First-principles data

With GGA-PBEsol, we obtain for cerium platinum beryllium nitride (CePt₂Be₂N) (I4/mmm) a maximum atomic magnetic moment μ_max of 0.76 μB, a magnetization of 0.14 T, a magnitude of the spin polarization at the Fermi level of 67 % and an energetic preference for ferromagnetism over the lowest-lying alternative ordering of 29 meV per magnetic atom.